Calculated properties

At the rev-vdW-DF2 level, HfF2* + H* → HfF* + HF* on HfN(100) (Hf/N termination) (remark: this method missed its lab check; freeing the products takes more than this barrier; the path's real top is probably higher; only an estimate, as no saddle converged; a reactant or product has no intact minimum) shows an E_act vs. separately adsorbed reactants of 3.10 eV. At the optB88-vdW//rev-vdW-DF2 level, the reaction between adsorbed Al(N(CH3)2)2 and adsorbed NiCl2 yielding Al(N(CH3)2)2Cl and NiCl adsorbates on aluminum-terminated NiAl(100) (remark: the same calculation in rev-vdW-DF2 missed its lab check; the saddle is only one stage's, and another may be higher; DFT didn't follow the whole path) shows an E_act vs. separately adsorbed reactants of 0.64 eV.